* amorphous form of InGaZnO4, O atom (bonded to 1 In and 3 Zn; 3.38 Å from the defect) at an O vacancy (charge +2; the missing O was bonded to 2 Ga and 1 Zn; nearest metals Zn at 1.8 Å, Ga at 2.2 Å, Ga at 2.3 Å, Zn at 2.9 Å and Zn at 3.4 Å): r²SCAN (remark: such values missed their lab check; a learned potential made the glass) quadrupole coupling C_Q of ¹⁷O -2.47 MHz, field-gradient asymmetry η 0.84